DFT results

Formula & System & Theory & Remark & Ni-N distance in the transition state (breaking bond) [Å] & Magnitude of the transition state's imaginary frequency (rigid slab) [cm-1] & Net Bader charge on the adsorbate in the transition state [e] & Zero-point correction to the forward barrier [eV] \\
\hline
reaction Ni(Me-amd)* → Ni* + Me-amd* on Si-terminated NiSi2(111) precovered with 15.6 Si per nm² & 1.15 nm² cell, Me-amd: N,N'-dimethylacetamidinate & rev-vdW-DF2 & the surface itself rearranges; the layer rearranges into a lower form than its reference & 2.68 & 90 & -0.94 & -0.03 \\